Computed values

Na2TiO3(0 0 1) slab (space group C2/c), 7.5 Å thick film by HSE06 -> ionization energy 6.03 eV